We ran transition-state theory on PBE0-D3(BJ) on r²SCAN+rVV10 geometries on one CO2 molecule in glassy SiO2 (remark: not checked against measurements; a learned potential made the glass; uncertain by an order of magnitude or more; a real film may be far more permeable) and found that its log10 permeability in mol/(m s Pa) at 200 °C (dilute-gas limit, median of 5 cells) is -24.4, its log10 permeability in mol/(m s Pa) at 400 °C (dilute-gas limit, median of 5 cells) is -21.8 and its log10 permeability in mol/(m s Pa) at 900 °C (dilute-gas limit, median of 5 cells) is -19.1.
When one triplet O2 molecule in Si42C10O64 model of amorphous silicon oxycarbide containing 9 at.% carbon and no hydrogen is calculated with transition-state theory on rev-vdW-DF2 on r²SCAN+rVV10 geometries (remark: not checked against measurements; the glass is a bond-switching model; the search can miss sites where the gas takes an electron or reacts; uncertain by an order of magnitude or more; a real film may be far more permeable; in some cells the barrier is only a lower bound for its path), the log10 permeability in mol/(m s Pa) at 25 °C (dilute-gas limit, median of 5 cells) is -24.2, the log10 permeability in mol/(m s Pa) at 200 °C (dilute-gas limit, median of 5 cells) is -20.8, the log10 permeability in mol/(m s Pa) at 400 °C (dilute-gas limit, median of 5 cells) is -19.0 and the log10 permeability in mol/(m s Pa) at 900 °C (dilute-gas limit, median of 5 cells) is -17.1.
When one CO2 molecule in amorphous phosphosilicate with a 1:8 phosphorus-to-silicon atom ratio (represented by Si32P4O74) (bottleneck of one cell, ring = 10 Si + 10 O, d(bottleneck center–nearest atom) = 2.09 Å in the unperturbed host, guest–host d_min = 2.52 Å for C···O) is calculated with transition-state theory on r²SCAN+rVV10 (remark: not checked against measurements; the glass is a bond-switching model; uncertain by an order of magnitude or more; a real film may be far more permeable), the decimal logarithm of the permeability P (mol m⁻¹ s⁻¹ Pa⁻¹) of that simulation cell in the dilute-gas limit at 200 °C is -23.4, the decimal logarithm of the permeability P (mol m⁻¹ s⁻¹ Pa⁻¹) of that simulation cell in the dilute-gas limit at 400 °C is -21.1 and the decimal logarithm of the permeability P (mol m⁻¹ s⁻¹ Pa⁻¹) of that simulation cell in the dilute-gas limit at 900 °C is -18.7.
We ran transition-state theory on PBE0-D3(BJ) on r²SCAN+rVV10 geometries on one HF molecule in silicon (amorphous, hydrogenated, 10 at.% H, cell formula H12Si108) (remark: not checked against measurements; a learned potential made the glass; for the intact gas, which may also react with the glass; uncertain by an order of magnitude or more; a real film may be far more permeable; in some cells a lower path may be missing, or another electronic state may be lower, or one of the path's saddles is unconfirmed, so the barrier may be too low) and found that its log10 permeability in mol/(m s Pa) at 25 °C (dilute-gas limit, median of 5 cells) is -57.1, its log10 permeability in mol/(m s Pa) at 200 °C (dilute-gas limit, median of 5 cells) is -41.4 and its log10 permeability in mol/(m s Pa) at 400 °C (dilute-gas limit, median of 5 cells) is -33.3.
When one CO2 molecule in methylated silica glass (SiCOH) with three Si atoms for every two methyl groups (simulation cell Si27C18O45H54) (at the bottleneck of one simulation cell, centered 2.02 Å from the nearest atom of the unperturbed glass, shortest guest–host contact O···H 2.14 Å) is calculated with transition-state theory on r²SCAN+rVV10 (remark: not checked against measurements; the glass is a bond-switching model; uncertain by an order of magnitude or more; a real film may be far more permeable), the decimal logarithm of the permeability P (mol m⁻¹ s⁻¹ Pa⁻¹) of that simulation cell in the dilute-gas limit at 25 °C is -21.1, the decimal logarithm of the permeability P (mol m⁻¹ s⁻¹ Pa⁻¹) of that simulation cell in the dilute-gas limit at 200 °C is -19.0 and the decimal logarithm of the permeability P (mol m⁻¹ s⁻¹ Pa⁻¹) of that simulation cell in the dilute-gas limit at 400 °C is -17.9.
When one NH3 molecule in amorphous SiN:H containing 20 at.% hydrogen (modeled as Si44N62H26) (bottleneck of one cell, ring = 6 Si + 6 N, d(bottleneck center–nearest atom) = 0.63 Å in the unperturbed host, guest–host d_min = 1.76 Å for H···N) is calculated with transition-state theory on r²SCAN+rVV10 (remark: not checked against measurements; the glass is a bond-switching model; for the intact gas, which may also react with the glass; uncertain by an order of magnitude or more; a real film may be far more permeable), the decimal logarithm of the permeability P (mol m⁻¹ s⁻¹ Pa⁻¹) of that simulation cell in the dilute-gas limit at 200 °C is -34.3 and the decimal logarithm of the permeability P (mol m⁻¹ s⁻¹ Pa⁻¹) of that simulation cell in the dilute-gas limit at 400 °C is -28.9.
When one Kr atom in hydrogenated amorphous silicon carbonitride (SiCN:H) with 39% H (modelled as Si36N22C28H54) (at one cell's bottleneck, in a ring of 13 Si, 10 C and 3 N atoms, centred 1.66 Å from the nearest atom of the undisturbed glass, closest contact Kr to H 2.51 Å) is calculated with transition-state theory on r²SCAN+rVV10 (remark: not checked against measurements; the glass is a bond-switching model; uncertain by an order of magnitude or more; a real film may be far more permeable), the decimal logarithm of the permeability P (mol m⁻¹ s⁻¹ Pa⁻¹) of that simulation cell in the dilute-gas limit at 25 °C is -30.1, the decimal logarithm of the permeability P (mol m⁻¹ s⁻¹ Pa⁻¹) of that simulation cell in the dilute-gas limit at 200 °C is -24.3 and the decimal logarithm of the permeability P (mol m⁻¹ s⁻¹ Pa⁻¹) of that simulation cell in the dilute-gas limit at 400 °C is -21.3.
We ran transition-state theory on r²SCAN+rVV10 on one HCl molecule in OSG network (SiCOH) of composition Si30C10O55H30 with a third as many CH3 groups as silicon atoms (remark: not checked against measurements; the glass is a bond-switching model; uncertain by an order of magnitude or more; a real film may be far more permeable; in some cells one of the path's saddles is unconfirmed, so the barrier may be too low, or the top is approximate, as no saddle converged, or what the saddle joins is unconfirmed, or a lower path may be missing) and found that its log10 permeability in mol/(m s Pa) at 200 °C (dilute-gas limit, median of 5 cells) is -20.0 and its log10 permeability in mol/(m s Pa) at 400 °C (dilute-gas limit, median of 5 cells) is -18.5.